Compound & Case & Functional & Remark & Result \\
\hline
OH⁻ attack on a Sn(OH)$_3$-OSn(OH)$_3$ cluster representing SnO$_2$ with Sn–O bond rupture in aqueous medium & with 6 extra water molecules treated explicitly, 1 mol L⁻¹ etchant, via hydrolysis & LC-ωPBE-D3(BJ)/SMD//B3LYP-D4 & this method missed its lab check; the change with temperature is unreliable; rough, as its top isn't a saddle; the metal has fewer neighbors than in many solids, so may react far more easily than its film; the metal may hold too few waters; ωB97M-V's barriers on metals are below measured ones; forms with a further bridge, which can be much lower, were left out & log10 k (Eyring, per bond, k in s⁻¹, 80 °C, 1 M etchant) 8.1 \\
the aqueous cleavage of the Si-N bond of Si(NH2)3-NH2 (a cluster model of silicon nitride) by H3PO4 with H3O⁺ & 3 further explicit waters, etchant at 1 mol/L, its parts already together, associative path & PBE0-D3(BJ)/SMD//B3LYP-D4 & this method missed its lab check; the change with temperature is unreliable; probably overstates the barrier, as another protonated group would leave first; ωB97M-V's Si-N barriers are far below those from measured etch rates & log10(k$_{Eyring}$/s⁻¹) per bond at 80 °C with 1 mol/L pre-associated etchant -0.1; log10(k$_{Eyring}$/s⁻¹) per bond at 160 °C with 1 mol/L pre-associated etchant 2.4 \\
the aqueous cleavage of the Si-Si bond of Si(SiH3)(CH3)(OH)-SiH3 (a cluster model of silicon with carbon) by F⁻ & 3 further explicit waters, etchant at 1 mol/L, associative path & DLPNO-CCSD(T)/CBS//B3LYP-D4 plus ωB97M-V/SMD solvation & this method missed its lab check; the change with temperature is unreliable & log10 k (Eyring, per bond, k in s⁻¹, 80 °C, 1 M etchant) 1.6 \\
hydrolytic cleavage of the silicon–germanium bond of the SiGe model compound SiH$_2$(GeH$_3$)-GeH$_3$ facilitated by aqueous HF & 3 more waters included explicitly, 1 mol dm⁻³ etchant, proceeds directly with no adduct & LC-ωPBE-D3(BJ)/SMD//B3LYP-D4 & this method missed its lab check; the change with temperature is unreliable; ωB97M-V's barriers for Ge and SiGe are far above those from measured etch rates & log10 k (Eyring, per bond, k in s⁻¹, 80 °C, 1 M etchant) -8.7 \\